DFT results

With r²SCAN, we obtain for the (100) surface of LuInO3 [Pnma] (11.4 Å film) a specific surface energy of 1.47 J/m^2.
With r²SCAN, we obtain for the (110) surface of Hf2ZrCoCu2Al3 [Amm2] (7.5 Å film) a specific surface energy of 2.42 J/m^2.
With HSE, we obtain for Sc<sub>6</sub>SiSe<sub>5</sub>(010) [C2/m, #12] (slab thickness = 17.2 Å) (remark: doubtful: it includes the strain energy of another functional's geometry) a specific surface energy of 0.83 J/m^2.
With GGA-PBEsol, we obtain for Sr<sub>2</sub>CaIr(010) [Pnma, #62] (slab thickness = 4.8 Å) a specific surface energy of 0.51 J/m^2.
Calculations on CdS(11-20) [R3m, #160] (slab thickness = 10.3 Å) with r²SCAN yield a specific surface energy of 0.45 J/m^2.
Calculations on Mg<sub>2</sub>ZnO<sub>3</sub>(100) [P4/nmm, #129] (slab thickness = 9.0 Å) with HSE12s (remark: doubtful: it includes the strain energy of another functional's geometry) yield a specific surface energy of 2.19 J/m^2.
Calculations on the (11-20) surface of In2Ga2N3As [P3m1] (7.1 Å film) with HSE (remark: doubtful: it includes the strain energy of another functional's geometry) yield a specific surface energy of 0.68 J/m^2.
With HSE, we obtain for the (110) surface of Sc5Co4Sn [P4/mmm] (6.5 Å film) (remark: doubtful: it includes the strain energy of another functional's geometry) a specific surface energy of 1.45 J/m^2.
With BEEF-vdW, we obtain for the (001) surface of Ag4Al7 [C2/m] (6.6 Å film) (remark: doubtful: it includes the strain energy of another functional's geometry) a specific surface energy of 0.97 J/m^2.
Calculations on the (100) surface of PrSn2 [Cmmm] (4.5 Å film) with GGA-PBEsol yield a specific surface energy of 0.95 J/m^2.
With r²SCAN, we obtain for ordered K<sub>0.2</sub>Na<sub>0.8</sub>I(110) [I4/mmm, #139] (slab thickness = 9.8 Å) a specific surface energy of 0.11 J/m^2.
Calculations on the (001) surface of IrIn2O6 [Pnnm] (17.4 Å film) with r²SCAN yield a specific surface energy of 1.52 J/m^2.
Calculations on In<sub>2</sub>Ga<sub>3</sub>AsSb<sub>4</sub>(010) [Imm2, #44] (slab thickness = 6.6 Å) with r2SCAN+D4 (remark: doubtful: it includes the strain energy of another functional's geometry) yield a specific surface energy of 0.65 J/m^2.
With MS0, we obtain for Ca<sub>2</sub>ScO<sub>3</sub>(001) [Immm, #71] (slab thickness = 9.9 Å) (remark: doubtful: it includes the strain energy of another functional's geometry) a specific surface energy of 0.60 J/m^2.
Calculations on Sc<sub>2</sub>GaAlN<sub>4</sub>(010) [C2/m, #12] (slab thickness = 6.1 Å) with r²SCAN yield a specific surface energy of 2.35 J/m^2.
With HSE, we obtain for Pt<sub>4</sub>Pd<sub>5</sub>Zn(110) [Pmmm, #47] (slab thickness = 6.7 Å) (remark: doubtful: it includes the strain energy of another functional's geometry) a specific surface energy of 1.47 J/m^2.
With HSEsol, we obtain for Y<sub>3</sub>PdAg<sub>2</sub>(110) [P4/mmm, #123] (slab thickness = 5.0 Å) (remark: doubtful: it includes the strain energy of another functional's geometry) a specific surface energy of 1.07 J/m^2.
Calculations on Zr<sub>2</sub>Ni<sub>2</sub>Au(101) [P4/mbm, #127] (slab thickness = 10.4 Å) with HSE (remark: doubtful: it includes the strain energy of another functional's geometry) yield a specific surface energy of 2.00 J/m^2.
Calculations on Ba<sub>2</sub>Ag<sub>2</sub>CoO<sub>2</sub>Se<sub>2</sub>(100) [I4/mmm, #139] (slab thickness = 4.0 Å) with GGA-PBEsol yield a specific surface energy of 0.74 J/m^2.
With r²SCAN, we obtain for VAlF<sub>5</sub>(001) [Immm, #71] (slab thickness = 7.6 Å) a specific surface energy of 1.05 J/m^2.
Calculations on Sc<sub>4</sub>SiTe<sub>3</sub>(100) [I4/mmm, #139] (slab thickness = 14.2 Å) with GAM (remark: doubtful: it includes the strain energy of another functional's geometry) yield a specific surface energy of 0.23 J/m^2.
With MACE-MPA-0 (machine-learned potential), we obtain for the (11-20) surface of SrPtAl2 [R-3m] (10.8 Å film) a specific surface energy of 0.99 J/m^2.
With r²SCAN, we obtain for the (100) surface of Ba4SbTe2Br [I4/mmm] (13.8 Å film) a specific surface energy of 0.30 J/m^2.
With LDA, we obtain for Ba<sub>3</sub>Ag<sub>4</sub>Sn<sub>2</sub>(001) [C2/m, #12] (slab thickness = 9.3 Å) (remark: doubtful: it includes the strain energy of another functional's geometry) a specific surface energy of 0.55 J/m^2.
With GGA-PBEsol, we obtain for La<sub>2</sub>Mo<sub>2</sub>C<sub>3</sub>(010) [C2/m, #12] (slab thickness = 3.4 Å) a specific surface energy of 1.70 J/m^2.
With r²SCAN, we obtain for Ca<sub>4</sub>AuSnN<sub>2</sub>(010) [Amm2, #38] (slab thickness = 7.0 Å) a specific surface energy of 1.06 J/m^2.
Calculations on Cs<sub>5</sub>H<sub>4</sub>Br(100) [C2/m, #12] (slab thickness = 13.2 Å) with r²SCAN yield a specific surface energy of 0.18 J/m^2.
With HSE, we obtain for the (001) surface of Ni2Cu [I41/amd] (15.7 Å film) (remark: doubtful: it includes the strain energy of another functional's geometry) a specific surface energy of 0.07 J/m^2.
With GGA-PBEsol, we obtain for Ir<sub>3</sub>Co<sub>4</sub>(11-20) [R-3m, #166] (slab thickness = 6.6 Å) a specific surface energy of 2.93 J/m^2.
With PET-OMat-S (machine-learned potential), we obtain for BaRh<sub>2</sub>Sb(11-20) [R-3m, #166] (slab thickness = 9.0 Å) a specific surface energy of 0.89 J/m^2.
With r²SCAN, we obtain for Ga<sub>2</sub>AlB<sub>2</sub>As<sub>5</sub>(11-20) [R3m, #160] (slab thickness = 5.6 Å) a specific surface energy of 0.68 J/m^2.
With GGA-PBEsol, we obtain for CaCuBi(110) [F-43m, #216] (slab thickness = 7.0 Å) a specific surface energy of 0.84 J/m^2.